DFT results

- VTaSi₂ in R3̄m: MACE-MPA-0 (machine-learned potential) lowest ω_opt(Γ) (< 0 if imaginary) 149.2 cm-1
- KNaZn₂F₆ in Fm3̄m, at p = 6 GPa: DFT-PBE lowest ω_opt(Γ) (< 0 if imaginary) -121.0 cm-1
- rutile NiF2 in P42/mnm: MACE-MPA-0 (machine-learned potential) lowest ω_opt(Γ) (< 0 if imaginary) 26.36 cm-1
- Hg₂Zn₄Se₃Te₃ in P3m1: Stillinger-Weber (force field) lowest ω_opt(Γ) (< 0 if imaginary) 25.14 cm-1
- MnFeCo₂Ni₄ in Pmm2: PET-OMat-S (machine-learned potential) lowest ω_opt(Γ) (< 0 if imaginary) 152.6 cm-1
- Nb5MoN6 in P-6m2: MACE-MPA-0 (machine-learned potential) lowest ω_opt(Γ) (< 0 if imaginary) 78.20 cm-1
- NbS₂, free-standing 2D crystal, +2% equibiaxial in-plane strain: GFN1-xTB (tight binding) lowest ω_opt(Γ) (< 0 if imaginary) 174.3 cm-1
- In₅P₃As₂ in R3m: DFT-PBE lowest ω_opt(Γ) (< 0 if imaginary) 32.93 cm-1
- NaAgClBr in R3m, +2% biaxial strain in the (0001) plane: PBE+D3 lowest ω_opt(Γ) (< 0 if imaginary) 64.40 cm-1
- MgI2 in R-3m, -1.5% biaxial strain in the (0001) plane: PET-OMat-S+D3(BJ) (machine-learned potential) lowest ω_opt(Γ) (< 0 if imaginary) 66.65 cm-1
- In₂GaPSb₂ in I4̄m2, uniaxial strain ∥ [001]: -2%: PET-OMAD-S (machine-learned potential) lowest ω_opt(Γ) (< 0 if imaginary) 45.09 cm-1
- rock-salt MgSe in Fm3̄m, [110] axis strained by +1.5%, remaining dimensions unchanged: DFT-PBE lowest ω_opt(Γ) (< 0 if imaginary) 158.1 cm-1, mean clamped-ion dielectric constant 6.639, n_avg (long-wavelength limit, mean over directions) 2.577 [expt.: unstrained MgSe (rock salt, Fm-3m): electronic permittivity 5.9, refractive index 2.44 (at 589 nm)]
- hexagonal BaTiO₃, uniaxial strain ∥ [11̄00]: +2%: DFT-PBE lowest ω_opt(Γ) (< 0 if imaginary) -188.5 cm-1
- cubic perovskite KMgH₃, (001) plane strained biaxially by +0.75%: DFT-PBE lowest ω_opt(Γ) (< 0 if imaginary) 179.0 cm-1
- SiGe in P6₃/mmc: PET-OMat-S (machine-learned potential) lowest ω_opt(Γ) (< 0 if imaginary) 64.75 cm-1
- HfTi₂N₃ in Immm: SevenNet-0 (machine-learned potential) lowest ω_opt(Γ) (< 0 if imaginary) 127.8 cm-1